Simulation summary

crystal & system & method & remark & result \\
\hline
clean W(110) & reaction Hf(OiPr)4 → C12H27HfO4* + H* (by C-H scission; Hf(OiPr)4 = tetraisopropoxohafnium) at a full inhibitor layer of butanethiol (bound by BuSH → C4H9S* + ½ H2; 6.1 per nm²), less one molecule per cell,, 1.48 nm² supercell, gas pressure 10 Pa & transition-state theory on optB88-vdW//r2SCAN+rVV10 & not checked against measurements; assumes that the H is carried off; the reference layer relaxed to a lower form; with estimated vibrations & lg(r$_{net}$ / s⁻¹) per site, competing pathways excluded, T = 150 °C -10.6; lg(r$_{net}$ / s⁻¹) per site, competing pathways excluded, T = 250 °C -9.8; lg(r$_{net}$ / s⁻¹) per site, competing pathways excluded, T = 350 °C -9.2 \\
a-Si$_{3}$N$_{4}$ slab terminated by NH$_{2}$ (4.3 nm⁻²) and NH (4.3 nm⁻²) & tetrakis(dimethylamido)hafnium adsorbed on a full inhibitor layer of octylphosphonic acid (bound by OctPO3H2 + NH2* → PC8H18O3* + NH3; 4.3 per nm²), less one molecule per cell,, lateral cell area: 1.16 nm² & transition-state theory on r2SCAN+rVV10 & not checked against measurements; one patch of a glass that a learned potential made; the reference layer relaxed to a lower form; the slab has a lower form; with estimated vibrations & lg(k$_{des}$/s⁻¹), molecular desorption, T = 150 °C 12.5 \\
Si(100)-(2×1), with one H on each dimer atom, carrying the product of Si-H* + Ru(EtCp)(dmpd) → Si-Ru(EtCp)* + Hdmpd & H2 adsorbed, 1.18 nm² supercell, gas pressure 10 Pa & transition-state theory on r2SCAN+rVV10 & not checked against measurements; the reference surface relaxed to a lower form & log10(equilibrium coverage) of the molecularly adsorbed species at 250 °C, as a fraction of sites and with reactions neglected -5.0 \\
amorphous Al$_{2}$O$_{3}$ surface with an OH density of 7.2 nm⁻² & MoCl5 adsorbed on a full inhibitor layer of phenylphosphonic acid (bound by PhPO3H2 + OH* → PC6H6O3* + H2O; 3.6 per nm²), less one molecule per cell,, lateral cell area: 1.11 nm² & transition-state theory on HSE06-D3(BJ)//r2SCAN+rVV10 & not checked against measurements; one patch of a glass that a learned potential made; the reference layer relaxed to a lower form; the slab has a lower form; with estimated vibrations & Arrhenius E$_{des}$ for intact molecular desorption at 400 °C 1.25 eV; lg(k$_{des}$/s⁻¹), molecular desorption, T = 250 °C 7.2; lg(k$_{des}$/s⁻¹), molecular desorption, T = 400 °C 9.9; lg(k$_{des}$/s⁻¹), molecular desorption, T = 550 °C 11.6 \\
amorphous SiO$_{2}$ surface with an OH density of 4.1 nm⁻² & Co(CO)3(NO) adsorbed, 1.45 nm² supercell, gas pressure 10 Pa & transition-state theory on rev-vdW-DF2//r2SCAN+rVV10 & not checked against measurements; one patch of a glass that a learned potential made; the slab has a lower form & log10(equilibrium coverage) of the molecularly adsorbed species at 250 °C, as a fraction of sites and with reactions neglected -8.8 \\
amorphous MoO$_{3}$ slab with a surface OH density of 4.1 per nm², modeling the native oxide on molybdenum & reaction Ru(EtCp)2 → C14H17Ru* + H* (by C-H scission; Ru(EtCp)2 = bis(ethylcyclopentadienyl)ruthenium) at a full inhibitor layer of butylphosphonic acid (bound by BuPO3H2 + OH* → PC4H10O3* + H2O; 3.4 per nm²), lateral cell area: 1.46 nm² & HSE06-D3(BJ)//r2SCAN+rVV10 & not checked against measurements; one patch of a glass that a learned potential made & ΔE$_{rxn}$ (separated reactants → adsorbed products) 0.38 eV \\
GaN(0001) with 3/4 ML OH and 1/4 ML H$_{2}$O on the top-layer Ga atoms & reaction Ru(tmm)(CO)3 → Ru(tmm)(CO)2* + CO (Ru(tmm)(CO)3 = tricarbonyl(trimethylenemethane)ruthenium), lateral cell area: 1.05 nm² & rev-vdW-DF2//r2SCAN+rVV10 & r2SCAN+rVV10 missed its lab check on barriers; the polar slab has an unscreened field; the slab has a lower form & activation barrier from the adsorbed state 1.72 eV; apparent activation energy relative to the separated reactants 1.30 eV \\
bare Cu(111) & reaction Ru(EtCp)2 → C14H17Ru* + H* (by C-H scission; Ru(EtCp)2 = bis(ethylcyclopentadienyl)ruthenium) at a full inhibitor layer of p-toluidine (bound by toluidine → C7H8N* + ½ H2; 4.0 per nm²), 1.48 nm² cell, gas at 10 Pa & transition-state theory on r2SCAN+rVV10 & not checked against measurements; with estimated vibrations & activation energy of the reaction from the adsorbed state, from the local Arrhenius slope at 250 °C 2.47 eV; lg(A/s⁻¹) for the forward reaction of the adsorbed reactant, T = 250 °C 13.9; log10(k/s⁻¹) from the adsorbed state at 250 °C -9.9; log k$_{b}$ (base 10, backward reaction, s⁻¹) at 250 °C 6.0; log10 of the reaction probability at 250 °C -23.2 \\
disordered RuO$_{2}$ on Ru(0001) with an OH density of 3.8 nm⁻² (ruthenium native-oxide model) & HfCl4 adsorbed on a full inhibitor layer of butanethiol (bound by BuSH + OH* → C4H9S* + H2O; 3.8 per nm²), lateral cell area: 1.57 nm² & rev-vdW-DF2//r2SCAN+rVV10 & not checked against measurements; includes a rearrangement of the surface; its electronic state is in doubt; one patch of a glass that a learned potential made & adsorption energy for molecular (undissociated) adsorption, negative if favorable -1.07 eV \\
wurtzite CoO(0001) with 5.7 bridging OH per nm² (a model of native cobalt oxide) & reaction O-[C3H9Si]* + HfCl4 → O-HfCl3* + [C3H9Si]Cl at a full inhibitor layer of (dimethylamino)trimethylsilane (bound by SiMe3(NMe2) + H* → SiC3H9* + C2H7N; 2.8 per nm²), lateral cell area: 1.40 nm² & rev-vdW-DF2//r2SCAN+rVV10 & not checked against measurements; other bonds change too; this method nearly closes the oxide's gap & overall energy change of reaction from isolated reactants to isolated products -1.40 eV \\
clean Ru(10$\bar{1}$0) & MoO2Cl2 adsorbed on a full inhibitor layer of aniline (bound by aniline → C6H6N* + ½ H2; 3.3 per nm²), less one molecule per cell,, 0.92 nm² supercell, gas pressure 10 Pa & transition-state theory on r2SCAN+rVV10 & not checked against measurements; r2SCAN+rVV10's magnetism here may be an artefact; with estimated vibrations & log10(equilibrium coverage) of the molecularly adsorbed species at 400 °C, as a fraction of sites and with reactions neglected 0.0 \\
pristine (100) surface of TiN & reaction [C6H13BO2]* + Ru(tmm)(CO)3 → [C6H13BO2]Ru(tmm)(CO)2* + CO (Ru(tmm)(CO)3 = tricarbonyl(trimethylenemethane)ruthenium) at a full inhibitor layer of pinacolborane (bound by HBpin → HBpin*; 2.2 per nm²), lateral cell area: 1.78 nm² & r2SCAN+rVV10 & not checked against measurements; a structure isn't fully relaxed; from a constrained structure, not a true saddle; other bonds change too & apparent activation energy relative to the separated reactants 3.50 eV; activation barrier from the adsorbed state 3.91 eV \\
hydroxylated wurtzite ZnO(0001), with 5.6 bridging OH per nm² & reaction Hf(NEtMe)4 → Hf(NEtMe)3* + NEtMe* (with further changes of bonds; Hf(NEtMe)4 = tetrakis(ethylmethylamido)hafnium), 1.08 nm² cell & HSE06-D3(BJ)//r2SCAN+rVV10 & r2SCAN+rVV10 missed its lab check on barriers; crowded by its periodic images; the polar slab has an unscreened field & apparent activation energy relative to the separated reactants -2.71 eV \\
amorphous WO$_{3}$ slab with a surface OH density of 4.1 per nm², modeling the native oxide on tungsten & MoO2Cl2 adsorbed on a full inhibitor layer of trimethoxy(propyl)silane (bound by Si(nPr)(OMe)3 + H* → SiC5H13O2* + CH4O; 2.0 per nm²), lateral cell area: 1.46 nm² & optB88-vdW//r2SCAN+rVV10 & not checked against measurements; one patch of a glass that a learned potential made & adsorption energy for molecular (undissociated) adsorption, negative if favorable -0.75 eV \\
bare Pt(111) & reaction HfCl4 → HfCl3* + Cl* at a full inhibitor layer of trimethoxy(propyl)silane (bound by Si(nPr)(OMe)3 → SiC6H15O3* + ½ H2; 1.8 per nm²), 1.67 nm² cell, gas at 10 Pa & transition-state theory on optB88-vdW//r2SCAN+rVV10 & not checked against measurements; from a constrained structure, not a true saddle; the top may be a constrained point on the way into the layer; with estimated vibrations & log10(k/s⁻¹) from the adsorbed state at 250 °C 5.9; log k$_{b}$ (base 10, backward reaction, s⁻¹) at 250 °C 8.8 \\
a-HfO$_{2}$ (F coverage: 6.7 nm⁻²) & reaction [C2H6N]* + MoO2Cl2 → Cl* + [C2H6N]MoO2Cl at a full inhibitor layer of (dimethylamino)trimethylsilane (bound by SiMe3(NMe2) + F* → C2H6N* + SiC3H9F; 2.5 per nm²), less one molecule per cell,, 1.19 nm² supercell, gas pressure 10 Pa & transition-state theory on r2SCAN+rVV10 & not checked against measurements; one patch of a glass that a learned potential made; other bonds change too; the slab has a lower form; with estimated vibrations & lg(r$_{net}$ / s⁻¹) per site, competing pathways excluded, T = 250 °C -9.2; lg(r$_{net}$ / s⁻¹) per site, competing pathways excluded, T = 400 °C -7.3; lg(r$_{net}$ / s⁻¹) per site, competing pathways excluded, T = 550 °C -6.2 \\
pristine (110) surface of NiAl & reaction MoO2Cl2 → MoOCl2* + O* at a full inhibitor layer of butanethiol (bound by BuSH → C4H9S* + ½ H2; 6.5 per nm²), lateral cell area: 0.92 nm² & rev-vdW-DF2//r2SCAN+rVV10 & not checked against measurements; from a constrained structure, not a true saddle; includes a rearrangement of the surface; the inhibitors move aside, over an unknown barrier; the top may be a constrained point on the way into the layer & apparent activation energy relative to the separated reactants 1.33 eV; ΔE‡ shift of the TS level by the inhibitor (inhibited − uninhibited, best site on each) 2.97 eV \\
clean Co(0001) & reaction HfCp2Me2 → Hf(C5H5)2Me* + Me* (HfCp2Me2 = bis(cyclopentadienyl)dimethylhafnium), 0.84 nm² supercell, gas pressure 10 Pa & transition-state theory on r2SCAN+rVV10 & this method missed its lab check on sticking probabilities; an approximate top, which may be no true saddle; crowded by its periodic images; the product can fall back, so it assumes a further step that takes 1 s; with estimated vibrations & lg(r$_{net}$ / s⁻¹) per site, competing pathways excluded, T = 150 °C 4.1; lg(r$_{net}$ / s⁻¹) per site, competing pathways excluded, T = 250 °C 2.8; lg(r$_{net}$ / s⁻¹) per site, competing pathways excluded, T = 350 °C -0.2; lg(r$_{net}$ / s⁻¹) per site, competing pathways excluded, T = 450 °C -2.4 \\